CrNaK$_3$Cl$_6$ [R-3m] by LAK -> density of states N(E) averaged over approximately E$_F$ ± 0.4 eV 0.241 states/eV per atom, spin polarization near the Fermi level 100 %, highest spin magnetic moment among all atomic sites 3.757 μ_B
Fe3Co8Pd [P2/m] by PBEsol -> density of states N(E) averaged over approximately E$_F$ ± 0.4 eV 1.105 states/eV per atom, spin polarization near the Fermi level -44.60 %, highest spin magnetic moment among all atomic sites 2.614 μ_B
Chevrel LiMo$_6$S$_8$ by GFN1-xTB (tight binding) -> density of states N(E) averaged over approximately E$_F$ ± 0.4 eV 0.718 states/eV per atom
NiPtAg2Cu4 [P4/mmm] by PW91 -> density of states N(E) averaged over approximately E$_F$ ± 0.4 eV 0.407 states/eV per atom